Relaxed structures from a DFT study of one Cr atom on free-standing pristine monolayer 1H-MoS2, at 2% biaxial tension

They can include metastable forms and reference structures, such as a clean host or a free molecule. Learned potentials proposed many of the starting structures, and made any amorphous part.

A slab (CrMo27S54, net moment 2 μB), relaxed in r2SCAN+rVV10:
82
Lattice="14.5613 8.407 0 -14.5613 8.407 0 0 0 17" pbc="T T F"
S -1.618 0.935 6.322
S 1.615 0.935 6.322
S -6.477 3.739 6.269
S -3.245 3.741 6.281
S -0.001 3.735 6.322
S 3.242 3.741 6.281
S 6.474 3.739 6.269
S -8.095 6.541 6.268
S -4.859 6.541 6.269
S -1.625 6.537 6.275
S 1.623 6.537 6.275
S 4.857 6.541 6.269
S 8.093 6.541 6.268
S -9.707 9.347 6.275
S -6.473 9.341 6.263
S -3.237 9.341 6.263
S -0.001 9.336 6.268
S 3.235 9.341 6.263
S 6.471 9.341 6.263
S 9.705 9.347 6.275
S -4.855 12.143 6.263
S -1.619 12.139 6.269
S 1.617 12.139 6.269
S 4.853 12.143 6.263
S -3.232 14.941 6.275
S -0.001 14.937 6.281
S 3.23 14.941 6.275
Mo -3.266 1.885 7.824
Mo 3.263 1.885 7.824
Mo -4.865 4.676 7.811
Mo -1.648 4.687 7.824
Mo 1.646 4.687 7.824
Mo 4.862 4.676 7.811
Mo 8.093 4.671 7.801
Mo -9.709 7.473 7.807
Mo -6.475 7.476 7.801
Mo -3.242 7.481 7.803
Mo -0.001 7.473 7.807
Mo 3.24 7.481 7.803
Mo 6.473 7.476 7.801
Mo 9.706 7.473 7.807
Mo -8.081 10.275 7.803
Mo -4.855 10.275 7.797
Mo -1.621 10.271 7.801
Mo 1.618 10.271 7.801
Mo 4.853 10.275 7.798
Mo 8.079 10.275 7.803
Mo -3.242 13.069 7.803
Mo -0.001 13.066 7.811
Mo 3.239 13.069 7.803
Mo 6.466 13.078 7.801
Mo -1.619 15.846 7.824
Mo 1.616 15.846 7.824
Mo -0.001 1.868 7.85
S -8.089 6.538 9.336
S 8.087 6.538 9.336
S -4.863 6.55 9.338
S -1.632 6.561 9.344
S 1.63 6.561 9.344
S 4.861 6.55 9.339
S -9.683 9.341 9.344
S -6.468 9.341 9.336
S -3.24 9.345 9.336
S -0.001 9.342 9.336
S 3.238 9.345 9.336
S 6.465 9.341 9.336
S 9.681 9.341 9.344
S -8.077 12.145 9.338
S -4.857 12.139 9.336
S -1.625 12.131 9.339
S 1.623 12.131 9.339
S 4.855 12.139 9.336
S 8.075 12.145 9.339
S -3.25 14.923 9.344
S 3.248 14.924 9.344
S -3.26 3.75 9.355
S 3.258 3.75 9.355
S -0.001 3.811 9.379
S -12.88 9.304 9.379
S 12.878 9.304 9.379
S -0.001 14.919 9.355
Cr -0.002 1.868 10.737

A slab (CrMo27S54, net moment 4 μB), relaxed in r2SCAN+rVV10:
82
Lattice="14.5613 8.407 0 -14.5613 8.407 0 0 0 17" pbc="T T F"
S -1.621 0.937 6.325
S 1.619 0.937 6.325
S -6.482 3.743 6.266
S -3.247 3.741 6.276
S -0.001 3.722 6.293
S 3.245 3.74 6.276
S 6.479 3.743 6.266
S -11.338 6.547 6.296
S -8.099 6.545 6.269
S -4.861 6.54 6.262
S -1.619 6.529 6.269
S 1.617 6.529 6.269
S 4.858 6.54 6.262
S 8.097 6.545 6.269
S 11.336 6.547 6.295
S -9.7 9.345 6.275
S -6.467 9.345 6.263
S -3.238 9.335 6.263
S -0.001 9.329 6.266
S 3.236 9.335 6.262
S 6.465 9.345 6.263
S 9.698 9.345 6.275
S -4.845 12.147 6.27
S -1.617 12.133 6.274
S 1.615 12.133 6.274
S 4.843 12.147 6.27
S -0.001 14.939 6.327
Mo -0.001 1.887 7.85
Mo 3.271 1.888 7.82
Mo -8.097 4.676 7.802
Mo -4.866 4.68 7.802
Mo -1.623 4.672 7.815
Mo 1.621 4.672 7.815
Mo 4.864 4.681 7.802
Mo 8.094 4.676 7.802
Mo -9.703 7.477 7.815
Mo -6.474 7.477 7.799
Mo -3.24 7.469 7.798
Mo -0.001 7.466 7.802
Mo 3.238 7.469 7.798
Mo 6.472 7.477 7.798
Mo 9.701 7.477 7.815
Mo -8.078 10.281 7.803
Mo -4.851 10.274 7.799
Mo -1.622 10.26 7.802
Mo 1.619 10.26 7.802
Mo 4.849 10.274 7.799
Mo 8.075 10.281 7.802
Mo 11.288 10.295 7.82
Mo -0.001 13.033 7.82
Mo -3.233 13.071 7.815
Mo 3.231 13.071 7.815
Mo -12.932 7.466 7.851
Mo 12.929 7.465 7.85
S -6.483 3.744 9.336
S 6.481 3.745 9.336
S -3.261 3.761 9.344
S 3.259 3.761 9.344
S -8.085 6.541 9.339
S -4.861 6.545 9.334
S -1.623 6.544 9.339
S 1.62 6.544 9.338
S 4.859 6.545 9.334
S 8.083 6.541 9.339
S -9.675 9.348 9.345
S -6.463 9.344 9.334
S -3.241 9.332 9.334
S -0.001 9.326 9.336
S 3.239 9.332 9.334
S 6.461 9.344 9.334
S 9.673 9.348 9.345
S -4.856 12.136 9.338
S -1.627 12.11 9.346
S 1.625 12.11 9.346
S 4.854 12.136 9.338
S -1.675 0.97 9.385
S 1.673 0.97 9.384
S -0.001 3.762 9.362
S -11.303 6.526 9.36
S 11.301 6.526 9.361
S -0.001 14.876 9.383
Cr 14.56 8.406 10.738

A slab (CrMo27S54, net moment 4 μB), relaxed in r2SCAN+rVV10:
82
Lattice="14.5613 8.407 0 -14.5613 8.407 0 0 0 17" pbc="T T F"
S -3.245 3.72 6.279
S -0.006 3.714 6.327
S 3.24 3.717 6.328
S -8.1 6.52 6.271
S -4.865 6.52 6.269
S -1.627 6.521 6.278
S 1.616 6.504 6.297
S 4.863 6.519 6.277
S 8.098 6.522 6.268
S -12.947 9.314 6.327
S -9.719 9.324 6.296
S -6.48 9.325 6.272
S -3.243 9.321 6.265
S -0.002 9.308 6.271
S 3.237 9.309 6.272
S 6.475 9.322 6.265
S 9.714 9.323 6.272
S 12.955 9.326 6.296
S -8.083 12.128 6.277
S -4.85 12.123 6.265
S -1.618 12.115 6.264
S 1.615 12.11 6.268
S 4.852 12.114 6.265
S 8.084 12.124 6.264
S -3.229 14.927 6.272
S -0.001 14.912 6.278
S 3.235 14.913 6.277
Mo -4.87 4.652 7.805
Mo -1.654 4.668 7.823
Mo 4.892 4.671 7.822
Mo -9.709 7.443 7.816
Mo -6.48 7.453 7.804
Mo -3.249 7.459 7.805
Mo -0.007 7.453 7.817
Mo 3.243 7.451 7.817
Mo 6.482 7.46 7.805
Mo 9.712 7.453 7.804
Mo -11.314 10.242 7.85
Mo -1.622 10.25 7.801
Mo 1.616 10.245 7.804
Mo -8.086 10.259 7.816
Mo -4.855 10.256 7.801
Mo 4.856 10.251 7.801
Mo 8.089 10.257 7.801
Mo 11.32 10.255 7.817
Mo -0.005 13.039 7.805
Mo 3.236 13.04 7.804
Mo -6.459 13.06 7.805
Mo -3.233 13.053 7.801
Mo 6.467 13.053 7.801
Mo 1.617 15.815 7.822
Mo -1.619 15.853 7.817
Mo -0.016 1.837 7.852
Mo 1.614 4.664 7.851
S -3.271 3.721 9.347
S -8.09 6.51 9.341
S -4.867 6.521 9.338
S -1.641 6.542 9.348
S 4.877 6.54 9.349
S 8.101 6.523 9.339
S -6.466 9.321 9.34
S -3.244 9.325 9.337
S -0.006 9.323 9.341
S 3.24 9.323 9.34
S 6.475 9.327 9.337
S 9.7 9.319 9.341
S -8.058 12.13 9.348
S -4.845 12.121 9.337
S -1.622 12.112 9.337
S 1.615 12.108 9.338
S 4.856 12.111 9.337
S 8.08 12.123 9.337
S -3.24 14.917 9.341
S -0.012 14.889 9.347
S 3.246 14.891 9.347
S -0.059 3.745 9.387
S 3.295 3.748 9.383
S 1.616 6.542 9.362
S -12.947 9.25 9.386
S -9.686 9.304 9.361
S 12.921 9.306 9.364
Cr 1.625 2.781 10.736

A slab (CrMo27S54, net moment 2 μB), relaxed in r2SCAN+rVV10:
82
Lattice="14.5613 8.407 0 -14.5613 8.407 0 0 0 17" pbc="T T F"
S -1.619 1.276 6.819
S 11.029 6.368 6.82
S 0.294 14.775 6.82
S 1.642 0.949 7.02
S -6.476 3.747 7.025
S 3.238 3.747 7.026
S 6.449 3.724 7.026
S -3.264 3.81 7.019
S 0.026 3.81 7.019
S -11.25 6.526 7.019
S -8.071 6.532 7.029
S 4.833 6.532 7.029
S 8.012 6.526 7.019
S -4.859 6.56 7.029
S -1.619 6.563 7.026
S 1.621 6.56 7.029
S -9.698 9.339 7.026
S -6.489 9.328 7.029
S -3.245 9.333 7.026
S 0.006 9.333 7.026
S 3.251 9.328 7.029
S 6.46 9.339 7.026
S 9.681 9.356 7.02
S -4.905 12.084 7.019
S -1.619 12.114 7.02
S 1.667 12.084 7.019
S 4.874 12.131 7.026
Mo 12.942 7.474 7.452
Mo -3.266 1.937 8.531
Mo 0.028 1.937 8.531
Mo -12.871 7.464 8.531
Mo 9.633 7.464 8.531
Mo -3.281 13.018 8.531
Mo 0.043 13.018 8.531
Mo 3.245 1.874 8.556
Mo -8.083 4.668 8.568
Mo -4.867 4.702 8.565
Mo -1.619 4.707 8.559
Mo 1.628 4.702 8.565
Mo 4.845 4.668 8.568
Mo 8.058 4.653 8.56
Mo -9.676 7.467 8.565
Mo -6.473 7.473 8.572
Mo -3.239 7.481 8.568
Mo 0 7.481 8.568
Mo 3.235 7.473 8.573
Mo 6.438 7.467 8.565
Mo -4.876 10.25 8.565
Mo 1.638 10.25 8.565
Mo -8.097 10.27 8.568
Mo -1.619 10.264 8.556
Mo 4.859 10.27 8.568
Mo 8.078 10.281 8.556
Mo 3.266 13.06 8.559
Cr 12.942 7.474 9.523
S 1.62 0.936 10.059
S -6.471 3.737 10.102
S 3.233 3.737 10.102
S 6.457 3.729 10.106
S -3.254 3.776 10.088
S 0.016 3.776 10.088
S -11.284 6.534 10.088
S -8.078 6.531 10.111
S 4.84 6.531 10.111
S 8.046 6.534 10.088
S -4.855 6.554 10.111
S -1.619 6.554 10.106
S 1.616 6.554 10.111
S -9.709 9.34 10.102
S -6.486 9.334 10.111
S -3.238 9.343 10.102
S 0 9.343 10.102
S 3.248 9.334 10.111
S 6.471 9.34 10.102
S 9.703 9.343 10.059
S -4.88 12.109 10.088
S -1.619 12.139 10.059
S 1.642 12.109 10.088
S 4.866 12.136 10.106
S -1.619 1.161 10.18
S 11.128 6.425 10.181
S 0.195 14.832 10.18

A slab (CrMo27S54), relaxed in r2SCAN+rVV10:
82
Lattice="14.5613 8.407 0 -14.5613 8.407 0 0 0 17" pbc="T T F"
S -1.608 0.939 6.322
S 1.635 0.944 6.281
S -6.467 3.744 6.269
S -3.233 3.74 6.275
S 0.016 3.74 6.275
S 3.249 3.744 6.269
S 6.485 3.745 6.267
S -8.081 6.545 6.263
S -4.844 6.544 6.263
S -1.609 6.54 6.268
S 1.627 6.544 6.263
S 4.863 6.545 6.262
S 11.337 6.546 6.322
S -11.315 6.551 6.275
S 8.098 6.551 6.274
S -9.695 9.349 6.269
S -6.462 9.347 6.262
S -3.226 9.342 6.269
S 0.009 9.342 6.269
S 3.245 9.347 6.263
S 6.477 9.35 6.269
S 9.709 9.351 6.281
S -4.839 12.145 6.274
S -1.609 12.141 6.281
S 1.622 12.145 6.275
S 4.859 12.152 6.268
S 0.008 14.953 6.322
Mo -3.255 1.891 7.824
Mo 0.038 1.891 7.824
Mo 3.255 1.88 7.811
Mo -8.083 4.68 7.801
Mo -4.849 4.684 7.803
Mo -1.609 4.676 7.807
Mo 1.632 4.684 7.803
Mo 4.866 4.68 7.8
Mo 8.099 4.677 7.806
Mo -12.905 7.496 7.824
Mo -9.689 7.479 7.803
Mo -6.462 7.479 7.797
Mo -3.228 7.475 7.8
Mo 0.011 7.475 7.8
Mo 3.245 7.479 7.797
Mo 6.472 7.479 7.803
Mo 9.688 7.496 7.823
Mo -8.076 10.282 7.8
Mo -4.849 10.273 7.802
Mo -1.609 10.27 7.811
Mo 1.632 10.273 7.803
Mo 4.859 10.282 7.8
Mo 8.089 10.287 7.811
Mo -3.226 13.05 7.823
Mo 0.009 13.05 7.824
Mo 3.245 13.084 7.807
Mo 12.953 7.479 7.851
S 6.48 3.742 9.335
S -6.471 3.754 9.338
S -3.239 3.764 9.344
S 0.022 3.765 9.344
S 3.254 3.754 9.338
S -11.29 6.545 9.344
S -8.075 6.545 9.336
S -4.848 6.549 9.336
S -1.609 6.546 9.336
S 1.63 6.549 9.335
S 4.858 6.545 9.335
S 8.073 6.544 9.344
S -9.684 9.349 9.338
S -6.465 9.342 9.335
S -3.233 9.334 9.338
S 0.015 9.334 9.338
S 3.247 9.342 9.336
S 6.467 9.348 9.338
S -4.857 12.127 9.344
S 1.64 12.127 9.344
S 4.864 12.148 9.336
S -1.608 1.014 9.379
S 1.651 0.953 9.355
S 11.271 6.508 9.379
S 9.694 9.36 9.355
S -1.609 12.123 9.355
S 0.074 14.915 9.379
Cr 12.953 7.479 10.738

A slab (CrMo27S54), relaxed in r2SCAN+rVV10:
82
Lattice="14.5613 8.407 0 -14.5613 8.407 0 0 0 17" pbc="T T F"
S -3.247 3.728 6.273
S 0 3.711 6.294
S 3.243 3.73 6.273
S -8.099 6.532 6.268
S -4.859 6.531 6.261
S -1.621 6.517 6.269
S 1.618 6.517 6.268
S 4.859 6.53 6.261
S 8.096 6.534 6.269
S -12.94 9.33 6.323
S -9.7 9.336 6.274
S -6.469 9.333 6.261
S -3.236 9.323 6.261
S 0 9.319 6.265
S 3.233 9.324 6.261
S 6.465 9.332 6.261
S 9.699 9.337 6.273
S 12.936 9.333 6.324
S -8.08 12.136 6.265
S -4.845 12.136 6.267
S -1.62 12.123 6.274
S 1.616 12.122 6.274
S 4.845 12.136 6.267
S 8.078 12.138 6.264
S -3.225 14.94 6.293
S 0 14.931 6.323
S 3.222 14.941 6.291
Mo -0.001 1.871 7.848
Mo -4.867 4.669 7.801
Mo -1.627 4.659 7.813
Mo 1.623 4.662 7.813
Mo 4.864 4.667 7.801
Mo -9.706 7.465 7.813
Mo -6.474 7.466 7.797
Mo -3.24 7.459 7.797
Mo 0 7.454 7.8
Mo 3.238 7.459 7.797
Mo 6.471 7.466 7.797
Mo 9.703 7.468 7.813
Mo -1.62 10.25 7.801
Mo 1.62 10.249 7.801
Mo -11.291 10.286 7.818
Mo -8.076 10.269 7.801
Mo -4.851 10.263 7.797
Mo 4.848 10.263 7.797
Mo 8.074 10.269 7.801
Mo 11.286 10.286 7.818
Mo -0.002 13.026 7.818
Mo -6.466 13.069 7.8
Mo -3.237 13.06 7.813
Mo 3.234 13.062 7.813
Mo 6.464 13.069 7.8
Mo -1.632 15.861 7.848
Mo 1.633 15.859 7.847
S -3.261 3.749 9.344
S 3.257 3.75 9.344
S -8.085 6.528 9.336
S -4.861 6.536 9.333
S -1.625 6.532 9.337
S 1.622 6.531 9.337
S 4.86 6.535 9.332
S 8.082 6.53 9.336
S -9.676 9.339 9.343
S -6.464 9.332 9.333
S -3.239 9.32 9.333
S 0 9.317 9.334
S 3.237 9.321 9.333
S 6.461 9.33 9.333
S 9.674 9.339 9.344
S -8.079 12.137 9.334
S -4.856 12.126 9.338
S -1.63 12.101 9.343
S 1.626 12.099 9.342
S 4.855 12.127 9.337
S 8.076 12.139 9.334
S 0 3.751 9.358
S -12.886 9.36 9.382
S 12.883 9.363 9.381
S -3.259 14.92 9.359
S 0.001 14.869 9.383
S 3.257 14.921 9.36
Cr -0.002 16.804 10.739

A slab (CrMo27S54), relaxed in r2SCAN+rVV10:
82
Lattice="14.5613 8.407 0 -14.5613 8.407 0 0 0 17" pbc="T T F"
S -0.002 3.97 6.872
S -11.125 6.422 6.873
S 11.126 6.424 6.877
S -1.584 0.923 7.014
S 1.587 0.918 7.015
S -6.442 3.719 6.962
S -3.228 3.746 6.964
S 3.227 3.746 6.963
S 6.441 3.719 6.963
S -8.018 6.511 6.956
S -4.83 6.54 6.958
S 4.828 6.54 6.958
S 8.017 6.511 6.958
S -1.631 6.616 6.956
S 1.629 6.616 6.956
S -9.704 9.329 6.964
S -6.484 9.319 6.958
S 6.482 9.319 6.958
S 9.703 9.328 6.965
S -3.25 9.363 6.958
S -0.001 9.377 6.963
S 3.248 9.362 6.958
S -4.915 12.095 6.958
S -1.632 12.147 6.966
S 1.629 12.146 6.965
S 4.913 12.095 6.956
S 0.006 14.982 7.015
Cr -0.002 0 8.499
Mo -3.26 1.881 8.5
Mo 3.257 1.882 8.498
Mo -0.001 2.316 8.496
Mo -8.047 4.645 8.499
Mo 8.044 4.645 8.5
Mo -4.833 4.675 8.499
Mo 4.831 4.675 8.499
Mo -1.627 4.766 8.498
Mo 1.625 4.766 8.498
Mo -12.558 7.25 8.497
Mo 12.555 7.249 8.505
Mo -9.622 7.432 8.499
Mo 9.619 7.432 8.501
Mo -6.438 7.458 8.499
Mo -3.241 7.511 8.499
Mo -0.001 7.524 8.499
Mo 3.239 7.511 8.499
Mo 6.436 7.458 8.5
Mo -8.098 10.254 8.5
Mo -4.886 10.253 8.5
Mo -1.634 10.292 8.5
Mo 1.632 10.292 8.499
Mo 4.883 10.253 8.499
Mo 8.095 10.254 8.5
Mo -3.316 13.023 8.501
Mo 3.313 13.023 8.499
Mo -0.001 13.051 8.5
S 1.585 0.915 9.984
S -6.442 3.719 10.036
S -3.228 3.746 10.034
S 3.225 3.746 10.033
S 6.44 3.719 10.037
S -8.019 6.511 10.042
S -4.83 6.539 10.041
S 4.827 6.539 10.041
S 8.016 6.511 10.043
S -1.631 6.615 10.042
S 1.629 6.615 10.042
S -9.705 9.328 10.033
S -6.485 9.319 10.041
S 6.482 9.319 10.041
S 9.702 9.329 10.035
S 12.969 9.318 9.984
S -3.25 9.362 10.042
S -0.001 9.376 10.036
S 3.248 9.362 10.041
S -4.915 12.094 10.043
S -1.632 12.146 10.036
S 1.629 12.146 10.035
S 4.912 12.095 10.042
S -0.007 14.98 9.984
S -0.001 3.967 10.123
S -11.127 6.424 10.124
S 11.121 6.422 10.128

A slab (CrMo27S54), relaxed in r2SCAN+rVV10:
82
Lattice="14.5613 8.407 0 -14.5613 8.407 0 0 0 17" pbc="T T F"
S 0.524 14.642 6.531
S 1.625 1 7.011
S -11.152 6.493 6.997
S -9.679 9.322 7.048
S 0.03 9.326 7.048
S 1.744 12.016 6.997
S -1.672 12.103 7.012
S 3.244 3.743 7.062
S -3.249 3.806 7.137
S -0.011 3.775 7.097
S -8.032 6.497 7.089
S -4.849 6.545 7.105
S 4.85 6.531 7.104
S 8.023 6.515 7.136
S -1.614 6.559 7.084
S 1.63 6.552 7.069
S -6.477 9.324 7.069
S -3.238 9.33 7.062
S 3.3 9.312 7.089
S -8.105 12.129 7.084
S -4.892 12.133 7.097
S 4.939 12.094 7.093
S 6.53 9.328 7.169
S 8.13 12.099 7.169
S -1.666 0.986 7.284
S 11.257 6.554 7.284
S 9.753 9.314 7.306
Cr -1.095 15.58 7.637
Mo -12.851 7.447 8.4
Mo 0.068 13.01 8.4
Mo 4.839 4.65 8.623
Mo 1.631 4.695 8.605
Mo -9.657 7.454 8.593
Mo -6.464 7.478 8.629
Mo -3.226 7.495 8.623
Mo 0.013 7.489 8.606
Mo 3.235 7.463 8.629
Mo 1.659 10.24 8.594
Mo -11.307 10.257 8.572
Mo -8.098 10.255 8.606
Mo -4.869 10.251 8.606
Mo -1.594 10.268 8.572
Mo 3.291 13.045 8.565
Mo 0.06 1.945 8.662
Mo -8.059 4.656 8.661
Mo -4.85 4.724 8.686
Mo -1.615 4.737 8.656
Mo 6.426 7.442 8.686
Mo 4.881 10.256 8.661
Mo 8.109 10.263 8.747
Mo -6.528 13.042 8.656
Mo -3.273 12.987 8.662
Mo -3.213 2.098 8.805
Mo 9.52 7.337 8.804
Mo 12.11 7.954 9.338
S -0.191 15.055 9.654
S 3.226 3.701 10.135
S -12.91 9.268 10.07
S -9.713 9.318 10.131
S -3.211 9.366 10.136
S 0.017 9.356 10.131
S -1.538 12.15 10.07
S 1.612 12.164 10.058
S 3.214 14.94 10.059
S -6.464 3.759 10.238
S 0.056 3.818 10.168
S -8.08 6.542 10.172
S 1.615 6.549 10.154
S 4.795 6.5 10.187
S -4.85 6.609 10.188
S -1.595 6.605 10.17
S -6.482 9.338 10.154
S 3.238 9.33 10.172
S 6.456 9.322 10.238
S -8.136 12.09 10.17
S -4.897 12.053 10.168
S 4.851 12.145 10.171
S -3.237 3.944 10.286
S 7.909 6.436 10.286
S 9.758 9.312 10.284
S -1.551 1.352 10.469
S -3.564 14.679 10.469

A slab (CrMo27S54), relaxed in r2SCAN+rVV10:
82
Lattice="14.5613 8.407 0 -14.5613 8.407 0 0 0 17" pbc="T T F"
S 12.421 9.031 6.533
S -3.243 3.793 7.01
S 9.536 9.288 6.995
S -1.649 12.121 7.045
S 8.061 12.116 7.045
S -3.361 14.811 6.996
S 0.053 14.899 7.01
S -11.288 6.521 7.094
S -8.074 6.516 7.08
S -4.862 6.536 7.059
S 8.005 6.482 7.089
S -1.607 6.568 7.094
S 1.63 6.601 7.133
S -9.641 9.309 7.133
S -6.468 9.325 7.1
S -3.248 9.346 7.065
S 3.23 9.34 7.1
S 6.414 9.291 7.085
S -0.005 9.353 7.081
S -4.918 12.106 7.085
S 1.618 12.125 7.059
S 4.859 12.118 7.065
S 6.413 3.716 7.165
S 4.814 6.486 7.165
S 3.19 3.702 7.304
S 0.047 3.776 7.285
S -12.879 9.35 7.285
Cr -0.524 1.558 7.645
Mo 11.234 10.241 8.401
Mo -1.686 15.805 8.401
Mo -4.873 4.644 8.569
Mo -6.457 7.444 8.619
Mo 9.653 7.433 8.563
Mo -3.25 7.489 8.602
Mo 8.038 10.248 8.59
Mo -4.853 10.257 8.625
Mo -1.632 10.284 8.603
Mo 1.607 10.29 8.62
Mo 4.846 10.272 8.625
Mo -3.278 13.035 8.59
Mo 3.25 13.045 8.602
Mo 6.479 13.049 8.602
Mo -0.026 13.062 8.569
Mo -1.679 4.74 8.661
Mo 4.834 4.651 8.744
Mo -9.651 7.428 8.653
Mo -0.003 7.531 8.653
Mo 3.232 7.519 8.682
Mo 6.441 7.451 8.657
Mo -8.044 10.237 8.682
Mo -6.499 13.05 8.657
Mo 1.654 15.78 8.66
Mo 1.594 4.893 8.801
Mo -11.137 10.131 8.801
Mo 0.833 2.341 9.341
S -1.431 1.034 9.659
S -3.27 3.656 10.069
S -4.845 6.496 10.132
S 11.33 6.551 10.057
S 9.727 9.327 10.057
S 8.093 12.112 10.128
S -1.636 12.15 10.128
S 1.592 12.16 10.132
S -0.08 14.944 10.069
S -8.043 6.476 10.166
S 8.092 6.532 10.168
S -1.676 6.614 10.165
S 4.846 6.554 10.234
S -6.413 9.294 10.183
S -3.234 9.343 10.15
S 6.46 9.336 10.168
S -0.024 9.4 10.167
S 3.232 9.403 10.184
S -8.074 12.117 10.234
S -4.856 12.124 10.168
S 4.864 12.132 10.15
S 3.279 14.846 10.165
S 3.185 3.699 10.281
S 1.62 6.739 10.282
S -9.526 9.23 10.282
S -0.067 4.15 10.467
S -12.612 9.064 10.467

A slab (CrMo27S54), relaxed in r2SCAN+rVV10:
82
Lattice="14.5613 8.407 0 -14.5613 8.407 0 0 0 17" pbc="T T F"
Cr -0.012 16.804 6.261
S -0.01 3.751 7.641
S -12.896 9.36 7.618
S 12.873 9.364 7.619
S -3.269 14.921 7.642
S -0.008 14.869 7.617
S 3.247 14.922 7.64
S -3.272 3.749 7.656
S 3.247 3.75 7.657
S -8.095 6.528 7.663
S -4.87 6.536 7.667
S -1.634 6.532 7.664
S 1.612 6.531 7.662
S 4.85 6.535 7.668
S 8.072 6.53 7.664
S -9.685 9.338 7.658
S -6.474 9.332 7.667
S -3.25 9.32 7.668
S -0.009 9.317 7.666
S 3.227 9.321 7.667
S 6.451 9.33 7.667
S 9.664 9.339 7.656
S -8.089 12.137 7.666
S -4.866 12.126 7.662
S -1.64 12.1 7.656
S 1.616 12.099 7.657
S 4.845 12.127 7.663
S 8.066 12.139 7.666
Mo -0.011 1.871 9.152
Mo -4.877 4.669 9.199
Mo -1.637 4.659 9.187
Mo 1.613 4.662 9.187
Mo 4.854 4.667 9.199
Mo -9.715 7.464 9.187
Mo -6.484 7.466 9.203
Mo -3.25 7.459 9.203
Mo -0.01 7.454 9.2
Mo 3.227 7.458 9.203
Mo 6.461 7.466 9.203
Mo 9.693 7.468 9.187
Mo -1.63 10.25 9.199
Mo 1.61 10.249 9.199
Mo -11.301 10.285 9.182
Mo -8.086 10.269 9.199
Mo -4.861 10.263 9.203
Mo 4.838 10.263 9.203
Mo 8.064 10.269 9.199
Mo 11.276 10.286 9.182
Mo -0.012 13.025 9.182
Mo -6.475 13.069 9.2
Mo -3.246 13.059 9.187
Mo 3.224 13.062 9.187
Mo 6.455 13.07 9.2
Mo -1.641 15.861 9.152
Mo 1.623 15.859 9.153
S -3.257 3.728 10.727
S -0.01 3.711 10.706
S 3.232 3.73 10.726
S -8.109 6.532 10.732
S -4.869 6.531 10.739
S -1.631 6.517 10.731
S 1.608 6.517 10.733
S 4.849 6.53 10.739
S 8.086 6.534 10.731
S -12.951 9.33 10.677
S -9.71 9.336 10.726
S -6.479 9.334 10.739
S -3.246 9.323 10.739
S -0.01 9.319 10.735
S 3.223 9.324 10.739
S 6.455 9.332 10.739
S 9.689 9.337 10.727
S 12.927 9.333 10.676
S -8.091 12.136 10.735
S -4.855 12.136 10.733
S -1.629 12.123 10.726
S 1.605 12.122 10.726
S 4.835 12.137 10.732
S 8.068 12.138 10.736
S -3.234 14.94 10.706
S -0.009 14.931 10.677
S 3.213 14.941 10.709

A slab (CrMo27S54, net moment 2 μB), relaxed in r2SCAN+rVV10:
82
Lattice="14.5613 8.407 0 -14.5613 8.407 0 0 0 17" pbc="T T F"
Cr 12.955 7.481 6.26
S -1.607 1.016 7.622
S 1.653 0.955 7.647
S 11.272 6.509 7.622
S 9.695 9.362 7.647
S -1.607 12.124 7.647
S 0.076 14.916 7.622
S 6.482 3.743 7.667
S -6.469 3.755 7.664
S -3.237 3.766 7.658
S 0.024 3.766 7.658
S 3.255 3.755 7.665
S -11.288 6.546 7.658
S -8.073 6.546 7.667
S -1.607 6.547 7.667
S 4.86 6.546 7.667
S 8.075 6.546 7.658
S -4.846 6.55 7.667
S 1.632 6.55 7.667
S -9.682 9.35 7.665
S -6.463 9.343 7.667
S -3.231 9.335 7.664
S 0.017 9.335 7.664
S 3.249 9.343 7.667
S 6.469 9.35 7.664
S -4.856 12.128 7.658
S 1.642 12.128 7.658
S 4.866 12.15 7.667
Mo 12.954 7.48 9.15
Mo -3.254 1.892 9.178
Mo 0.04 1.892 9.178
Mo 3.257 1.881 9.192
Mo -8.081 4.681 9.202
Mo -4.848 4.686 9.199
Mo -1.607 4.677 9.195
Mo 1.634 4.686 9.2
Mo 4.868 4.681 9.202
Mo 8.101 4.678 9.195
Mo -12.904 7.497 9.178
Mo -9.687 7.48 9.2
Mo -6.46 7.48 9.205
Mo -3.226 7.476 9.202
Mo 0.013 7.476 9.202
Mo 3.247 7.48 9.205
Mo 6.473 7.48 9.199
Mo 9.69 7.497 9.178
Mo -8.074 10.283 9.202
Mo -4.847 10.274 9.199
Mo -1.607 10.271 9.191
Mo 1.633 10.274 9.199
Mo 4.861 10.283 9.202
Mo 8.091 10.288 9.191
Mo -3.224 13.051 9.178
Mo 0.011 13.051 9.178
Mo 3.247 13.085 9.196
S -1.607 0.939 10.679
S 1.636 0.945 10.722
S -6.465 3.745 10.733
S -3.231 3.741 10.727
S 0.017 3.741 10.728
S 3.251 3.746 10.734
S 6.488 3.746 10.735
S -8.079 6.546 10.74
S -4.842 6.546 10.74
S -1.607 6.541 10.735
S 1.629 6.546 10.74
S 4.865 6.546 10.74
S 11.338 6.547 10.679
S -11.313 6.552 10.728
S 8.1 6.552 10.727
S -6.46 9.348 10.74
S -3.224 9.344 10.733
S 0.011 9.344 10.733
S 3.247 9.349 10.74
S -9.692 9.351 10.734
S 6.479 9.351 10.733
S 9.711 9.352 10.721
S -4.837 12.146 10.727
S -1.607 12.142 10.721
S 1.624 12.146 10.727
S 4.86 12.153 10.735
S 0.009 14.954 10.679
